Calculated properties

Crystal  Space group  Method  E_f [eV/atom]
Li2TiTeO6  R3, #146  SCAN+rVV10  -2.29